Calculations on the reaction WF6 → WF5* + F* (dissociative adsorption) on adsorbate-free W(110) (slab model with a 1.13 nm² lateral cell) with r2SCAN+rVV10 yield a Bader charge of reacting F (TS) of -0.72 e. Calculations on the ligand transfer F* + SnCl4 → Cl* + SnFCl3, which hands Cl to a top Ga atom (originally bonded to 3 F and 2 O) on fluorinated β-Ga2O3(010) with 11.6 F/nm² (periodic surface cell, 1.37 nm² in area) with r2SCAN+rVV10 (remark: the surface is metastable, as it has a lower form) yield a q_Bader(F, reacting atom) at the TS of -0.72 e, a q_Bader(Sn, reacting atom) at the TS of 2.21 e and a q_Bader(Cl, reacting atom) at the TS of -0.57 e. With r2SCAN+rVV10, we obtain for the etch step HF(g) → F (on 1 Ag) + H (on 3 Ag) (HF breaking its H-F bond) on adsorbate-free Ag(111) (periodic surface cell, 1.15 nm² in area) a q_Bader(F, reacting atom) at the TS of -0.69 e and a q_Bader(H, reacting atom) at the TS of 0.11 e. Calculations on the reaction F* + H* → HF (ligand's removal by adsorbed hydrogen; following HF → F* + H*) on bare Cu(111) (0.88 nm² cell) with r2SCAN+rVV10 yield a Bader charge of reacting F (TS) of -0.67 e and a Bader charge of reacting H (TS) of 0.14 e. Calculations on the etch step *AuF + *F → AuF2(g) (the Au is an adatom, and takes F from the terrace) on Au(111) with 7.7 F per nm² on its terrace (1.16 nm² cell) with r2SCAN+rVV10 yield a q_Bader(F, reacting atom) at the TS of -0.58 e. With r2SCAN+rVV10, we obtain for the etch step *MoF4 + *F → MoF5(g) (the Mo is an adatom, and takes F from the terrace) on Mo(110) with 0.9 F per nm² on its terrace (1.12 nm² cell) a q_Bader(F, reacting atom) at the TS of -0.72 e. Calculations on the etch step *Rh + *F → RhF(g) (the Rh is an adatom, and takes F from the terrace) on Rh(111) with a terrace F density of 1.0 per nm² (periodic surface cell, 0.99 nm² in area) with r2SCAN+rVV10 (remark: r2SCAN+rVV10's magnetism here may be an artefact; the saddle may be that of another motion) yield a q_Bader(F, reacting atom) at the TS of -0.64 e. Calculations on the etch step *RuF3 + *F → RuF4(g) (the Ru is an adatom, and takes F from the terrace) on Ru(0001) with 4.0 F per nm² on its terrace (1.01 nm² cell) with r2SCAN+rVV10 (remark: a structure isn't fully relaxed) yield a q_Bader(F, reacting atom) at the TS of -0.63 e. With r2SCAN+rVV10, we obtain for the etch step *TaOF2 + *F → TaOF3(g) (the Ta is an adatom, and takes F from the terrace) on Ta(110) with a terrace F density of 0.8 per nm² (periodic surface cell, 1.23 nm² in area) (remark: its electronic state is in doubt) a q_Bader(F, reacting atom) at the TS of -0.77 e. With r2SCAN+rVV10, we obtain for the etch step *PtF + *F → PtF2(g) (the Pt is an adatom, and takes F from the terrace) on Pt(111) with a terrace F density of 0.9 per nm² (periodic surface cell, 1.07 nm² in area) (remark: its electronic state is in doubt) a q_Bader(F, reacting atom) at the TS of -0.57 e. Calculations on the etch step *ReO3 + *F → ReO3F(g) (the Re is an adatom, and takes F from the terrace) on Re(0001) with a terrace F density of 3.8 per nm² (periodic surface cell, 1.05 nm² in area) with r2SCAN+rVV10 (remark: the saddle covers only part of the step) yield a q_Bader(F, reacting atom) at the TS of -0.68 e. Calculations on the reaction F* + H* → HF (ligand's removal by adsorbed hydrogen; following HF → F* + H*) on adsorbate-free Ir(111) (slab model with a 1.02 nm² lateral cell) with r2SCAN+rVV10 yield a Bader charge of reacting F (TS) of -0.62 e and a Bader charge of reacting H (TS) of 0.32 e. Calculations on the ligand transfer F* + SiCl2(CH3)2 → Cl* + SiFCl(CH3)2, which hands Cl to a top Hf atom (originally bonded to 6 F) on non-crystalline HfF4 (periodic surface cell, 1.39 nm² in area) with r2SCAN+rVV10 (remark: one site of one small amorphous model) yield a q_Bader(F, reacting atom) at the TS of -0.81 e, a q_Bader(Hf, reacting atom) at the TS of 2.86 e, a q_Bader(Si, reacting atom) at the TS of 2.93 e and a q_Bader(Cl, reacting atom) at the TS of -0.65 e. With r2SCAN+rVV10, we obtain for the ligand transfer F* + HCl → Cl* + HF, which hands Cl to a top Sc atom (originally bonded to 5 F) on ScF3(100) (5-fold-coordinated site) (periodic surface cell, 1.62 nm² in area) (remark: the saddle covers only a later part of the step; the saddle may be that of another motion) a q_Bader(F, reacting atom) at the TS of -0.73 e, a q_Bader(H, reacting atom) at the TS of 0.75 e and a q_Bader(Cl, reacting atom) at the TS of -0.69 e. With r2SCAN+rVV10, we obtain for the ligand transfer F* + NbCl5 → Cl* + NbFCl4, which hands Cl to a top Zn atom (originally bonded to 4 F and 1 O) on fluorinated wurtzite ZnO(10-10) with 11.9 F/nm² (periodic surface cell, 1.34 nm² in area) (remark: the surface is metastable, as it has a lower form) a q_Bader(F, reacting atom) at the TS of -0.69 e, a q_Bader(Nb, reacting atom) at the TS of 2.54 e and a q_Bader(Cl, reacting atom) at the TS of -0.60 e. With r2SCAN+rVV10, we obtain for the reaction F* + H2 → H* + HF on TiN(111), with a full layer of F in the places of the next N (0.93 nm² cell) a q_Bader of the reacting F atom at the transition state of -0.71 e. Calculations on the ligand transfer F* + Si(CH3)4 → CH3* + SiF(CH3)3, which hands CH3 to a top Mg atom (originally bonded to 5 F) on (110) surface of MgF2 (periodic surface cell, 1.58 nm² in area) with r2SCAN+rVV10 yield a q_Bader(F, reacting atom) at the TS of -0.91 e, a q_Bader(Si, reacting atom) at the TS of 2.86 e and a q_Bader(C, reacting atom) at the TS of -0.62 e. With r2SCAN+rVV10, we obtain for the ligand transfer F* + HCl → Cl* + HF, which hands Cl to a top Li atom (originally bonded to 5 F) on (100) surface of LiF (periodic surface cell, 1.18 nm² in area) a q_Bader(F, reacting atom) at the TS of -0.80 e, a q_Bader(H, reacting atom) at the TS of 0.67 e and a q_Bader(Cl, reacting atom) at the TS of -0.79 e. With r2SCAN+rVV10, we obtain for the ligand transfer F* + Hacac → acac* + HF, which hands acac to a top Y atom (originally bonded to 8 F) on (010) surface of YF3 (periodic surface cell, 1.66 nm² in area) a q_Bader(F, reacting atom) at the TS of -0.80 e, a q_Bader(H, reacting atom) at the TS of 0.69 e and a q_Bader(O, reacting atom) at the TS of -1.28 e. Calculations on the ligand transfer F* + SiCl(CH3)3 → Cl* + SiF(CH3)3, which hands Cl to a top Si atom (originally bonded to 3 O and 1 F) on α-cristobalite SiO2(101) at a surface fluorine density of 4.9 nm⁻² (periodic surface cell, 1.63 nm² in area) with r2SCAN+rVV10 yield a q_Bader(F, reacting atom) at the TS of -0.90 e and a q_Bader(Cl, reacting atom) at the TS of -0.73 e. Calculations on the ligand transfer F* + NbCl5 → Cl* + NbFCl4, which hands Cl to a top Hf atom (originally bonded to 5 F and 1 O) on amorphous HfO2 with 6.7 F/nm² (periodic surface cell, 1.19 nm² in area) with r2SCAN+rVV10 (remark: one patch of a glass that a learned potential made; the surface is metastable, as it has a lower form) yield a q_Bader(F, reacting atom) at the TS of -0.77 e, a q_Bader(Nb, reacting atom) at the TS of 2.53 e and a q_Bader(Cl, reacting atom) at the TS of -0.67 e. With r2SCAN+rVV10, we obtain for the etch step *NbOF2 + *F → NbOF3(g) (the Nb is an adatom, and takes F from the terrace) on Nb(110) with a terrace F density of 7.3 per nm² (periodic surface cell, 1.23 nm² in area) a q_Bader(F, reacting atom) at the TS of -0.79 e.